Computed values

* Y4HfZrAs5P (Cm, #8): BEEF-vdW (remark: doubtful: it includes the strain energy of another functional's geometry) Y4Hf2As5P–Y4Zr2As5P mixing energy (Cm endmembers as reference) -0.325 meV per atom